First-principles data

At the rev-vdW-DF2 level, Ni(dmap)2 adsorbed on Ni/Si-terminated NiSi(111) precovered with 3.9 CH3 per nm² (1.54 nm² cell, dmap: 1-dimethylamino-2-propoxide) (remark: a bond is so stretched that an adsorbate may be little more than its pieces) shows a Ni-N bond length within the adsorbate of 2.10 Å.
According to hybrid DFT (HSE06), a molybdenum atom occupying a carbon lattice site in orthorhombic silicon carbodiimide nitride (space group Aea2) (with the pure elements as reservoirs) (remark: a hybrid suits this metal reservoir poorly; not checked against measurements) has a formation energy with Fermi level in mid gap of 3.33 eV, a most stable charge with Fermi level in mid gap of 0.00 e, a formation energy with Fermi level at valence band top (charge +2) of -0.76 eV, a formation energy with Fermi level at valence band top (charge +1) of 0.69 eV, a formation energy with Fermi level at valence band top (charge 0) of 3.33 eV and a formation energy with Fermi level at valence band top (charge -1) of 6.42 eV.
At the r2SCAN+rVV10//rev-vdW-DF2 level, the step Si3H8* → SiH3SiHSiH3* + H* on Si-precovered CsCl-type RuSi(110) (Ru/Si termination, 14.4 Si nm⁻²) (0.97 nm² cell) (remark: the same calculation in rev-vdW-DF2 missed its lab check on clean surfaces' barriers; the surface itself rearranges) shows an activation barrier from the adsorbed reactant of 0.67 eV, a reverse activation barrier from the separately adsorbed products of 1.13 eV and an energy of the transition state relative to the gas-phase reactant of 0.16 eV.
At the RPBE on rescaled r2SCAN geometries level, the defect pair of interstitial oxygen and off-center chlorine substituting for aluminum in tetragonal Al2Cu (space group I4/mcm, #140) (structure: θ phase, supercell: 96 sites, pair distance: 2.80 Å, shared host neighbors: 1, Al neighbors: 3 for Cl, 3 for O) (remark: not checked against measurements; the lone Cl has another site of nearly the same energy; may include binding to the vacancy beside Cl; may not be converged with the k-mesh) shows a binding energy (positive if they attract) of 0.085 eV.
According to RPBE on rescaled r2SCAN geometries, an additional He atom in a-WSi2 (in one cell, at the highest saddle of the easiest endless path, with nearby atoms Si 1.68, Si 2.10, W 2.92 Å away, without zero-point energy) (remark: not checked against measurements; for H in metallic glasses such barriers are mostly above the measured ones; a learned potential made the glass) has an activation energy of permeation (per atom, from He gas) of 3.89 eV and an activation energy of diffusion of 2.54 eV.
According to PBEsol on HSE06 geometries, a missing aluminum atom paired with a nitrogen atom occupying an oxygen lattice site in theta-aluminum oxide (charge -3, spin 1/2, on the Al site with 4 O at a mean 1.77 Å and the O site with 3 Al at a mean 1.83 Å, about Cs symmetry, nucleus: Al with 4 O at 1.76 to 1.83 Å, 2.47 Å from the atom with the most spin, mean of 2 alike) (remark: the isotropic part lacks core polarization) has an isotropic ²⁷Al hyperfine coupling a of -6.16 MHz and an axial ²⁷Al hyperfine coupling b (A∥ = a + 2b) of 0.61 MHz.
At the r2SCAN on r2SCAN+rVV10 geometries level, a free-standing (0001) film of 6 cation layers cut from wurtzite (P63mc) GaN (2×2 cell, with 4 × (F⁻ added on the positive face and H⁺ added on the negative face) per 35 Å² cell) (remark: not checked against measurements; the relaxation didn't fully converge; unsure, as the film's gap is nearly or fully closed in r2SCAN+rVV10; sensitive to the arrangement of H) shows a vacuum level at the polarization's positive face minus that at its negative face of 6.29 eV.
According to HISS, a missing zinc atom paired with a silver atom occupying a zinc lattice site in zinc(II) oxide (net spin 2 μB at charge +1 and 1 μB at charge 0) (remark: the spin is unsure; this method missed its lab check) has a transition level above valence band (+1/0) of 0.76 eV and a transition level below conduction band (+1/0) of 2.70 eV.
According to hybrid DFT (HSE06), a Ga vacancy near the HfO2/GaAs(110) interface (5.0 Å into the GaAs from interface 2, the lower (110) face of GaAs against HfO2, at a site bonded to 4 As) (remark: one site in one model; a metastable level; the defect moves or rebonds away from this site; a broken-symmetry spin state; this method missed its lab check; includes rebonding) has a vertical level above valence band of GaAs (charge 0 to -1) of 1.08 eV, a relaxation energy after the vertical transition (charge 0 to -1) of 0.80 eV and a mass-weighted displacement ΔQ between the charge states (0/-1) of 20.2 amu^½ Å.
At the hybrid DFT (HSE06) level, a zinc atom occupying a gallium lattice site paired with an aluminum atom occupying a gallium lattice site in beta-gallium(III) oxide (space group C2/m) (charge 0, spin 1/2, on the Ga site with 4 O at a mean 1.84 Å and the Ga site with 6 O at a mean 2.00 Å, about C1 symmetry, nucleus: Ga with 6 O at 1.93 to 2.09 Å, 3.43 Å from the atom with the most spin) (remark: the isotropic part lacks core polarization) shows a principal ⁶⁹Ga hyperfine value (smallest in size) of -15.0 MHz, a principal ⁶⁹Ga hyperfine value (middle in size) of -16.1 MHz and a principal ⁶⁹Ga hyperfine value (largest in size) of -16.3 MHz.
According to ωB97M-V/SMD//B3LYP-D4, the third intermediate in the aqueous cleavage of the Si-N bond of Si(NH2)F2-N(SiH3)2 (a cluster model of silicon nitride) by HO2⁻ (keeping its O-O bond) (3 further explicit waters, etchant at 1 mol/L, associative path; at this point: adduct) has a Si-N Wiberg bond order (bond to the leaving group) of 0.62, an intrinsic atomic orbital charge on the central Si of 1.84 e and an intrinsic atomic orbital charge on the leaving N of -1.33 e.
According to r2SCAN+rVV10, a single Ni adatom on Rh(100) has a distance to the nearest Rh atom (at its lowest site) of 2.45 Å, a height above the clean surface's outermost atom (at its lowest site) of 1.56 Å, a Bader charge (at its lowest site) of 0.23 e and a magnitude of its Hirshfeld spin moment (at its lowest site) of 1.18 μB.